At the r²SCAN level, tetragonal Al2ScZr9 (space group P4/mmm, tetragonal) shows an absolute value of eQV_zz/h at the aluminum nucleus of 0.740 MHz and a highest-frequency Al NQR line of 0.222 MHz.
According to r2SCAN+rVV10, Cs2CaEuSb2 (space group P-4m2) has a mean Bader charge on cesium atoms of 0.69 e, a mean Bader charge on calcium atoms of 1.38 e, a mean Bader charge on europium atoms of 1.21 e and a mean Bader charge on antimony atoms of -1.98 e.
At the r2SCAN+rVV10 level, orthorhombic Ba2GeSe5Y (space group Cmc21, orthorhombic) shows an atomic volume of 29.5 Å3/atom.
At the r²SCAN level, La3Au4Al4 (space group Immm) shows a lightness (L*) of 75, a CIELAB a* of 0.00, a b* of 1 and a chroma C* of 1.